Within r²SCAN, Co2Ge3 [C2/c] (remark: the magnetic order is undecided) is found to have a largest local moment of 0.09 Bohr magnetons, a saturation magnetization of 0.02 T, an abs(P(EF)) of 40 % and a lowest energy among non-FM spin configurations, referenced to FM of 1 meV per magnetic atom.

Within r2SCAN+rVV10, CdGaAsS [Pmn2_1, #31] is found to have a heat of formation of -0.6 eV/atom.

Within r²SCAN, the (01-12) surface of zirconium tantalum carbide ZrTa2C3 [P-3m1, #164] is found to have a work function of 3.4 eV.

Sr3Y2Ge3O12 [Ia-3d] was studied in an independent-particle absorption spectrum (r2SCAN, shifted to HSE06's gap), where its theoretical optical absorption edge minus bandgap equals 0.21 eV, its refractive-index anisotropy at 589 nm equals 0.000 and its real refractive index (589 nm) equals 1.80.

the potassium hafnium oxide K4Hf5O12 [P-3m1, #164] (gap: G0W0, wavelength: 193, period: 100, width: 30, height: 150) was studied in Meep, on r2SCAN with the gap of G₀W₀@r2SCAN, where its wire grid polarizer contrast ratio at 193 nm equals 1.9 dB and its wire grid polarizer transmission (193 nm) equals 87 %.

Within Boltzmann equation in the hybrid HSE06, with O's mass set to 32, the thallium zinc gallium oxide TlZnGaO4 [R3m, #160] (temperature: 300, grain: 20, mass of: O, mass: 32.0) is found to have an orientationally averaged lattice thermal conductivity κ_lat with boundary scattering in 20 nm grains and a modified mass for one element (HSE06-BTE, T = 300 K) of 3.47 W/(m·K).

the magnesium zinc sulfide Mg2ZnS3 [Cc, #9] (temperature: 300, mass of: Zn, mass: 24.3) was studied in Boltzmann equation in r2SCAN+rVV10, with Zn's mass set to 24.3, where its κl,avg (300 K, BTE, r2SCAN, mass of one element modified) equals 27.66 W/(m·K), its r2SCAN Boltzmann-transport lattice thermal conductivity κl along the best-conducting direction at 300 K after mass substitution on one element equals 29.26 W/(m·K), its κ_lat along the lowest-conductivity axis (T = 300 K, BTE, r²SCAN, mass of one atomic species changed) equals 26.20 W/(m·K), its lattice thermal conductivity anisotropy κ_max/κ_min at 300 K with one element's mass changed (BTE, r2SCAN) equals 1.12, its direction-averaged κL at 300 K without isotope scattering (r2SCAN phonon BTE, modified atomic mass for one element) equals 28.78 W/(m·K) and its r²SCAN BTE mode-averaged phonon linewidth normalized by frequency at 300 K with mass substitution on one element equals 0.69 %.

Within r²SCAN, the magnesium mercury telluride Mg2HgTe3 [Imm2, #44] is found to have an electronic contribution to the dielectric constant from r2SCAN of 6.62.

the Th5Ge4Se(011) surface [Immm, #71] was studied in r²SCAN, where its surface energy σ equals 1.1 J m-2.

Within r²SCAN, the lanthanum scandium selenide LaSc3Se6 [P2_1/m, #11] is found to have a heat of formation of -2.0 eV/atom.

Sb2TeS2 [R-3m] was studied in r2SCAN+rVV10, where its heat of formation equals -0.1 eV/atom.

Within AMSET without the carriers' screening of phonons (r2SCAN's bands fitted to HSE06's, with spin-orbit coupling), RbF·H2O [Pnma, #62] is found to have an n-type carrier mobility at 600 K computed with AMSET of 4 cm²/Vs, an AMSET power factor at 600 K and optimal electron doping of 0.9 μW/(cm K²), a Seebeck coefficient calculated with AMSET at 600 K and an electron concentration of 10¹⁹ cm⁻³ of -299 μV K⁻¹, a peak dimensionless figure of merit for electron carriers at 600 K with an assumed phonon thermal conductivity κph of 0.05, an AMSET electron mobility along the second-best axis at 600 K of 3 cm²/Vs and a 1/τ_POP (electrons, pure crystal, 600 K) of 925.5 per ps.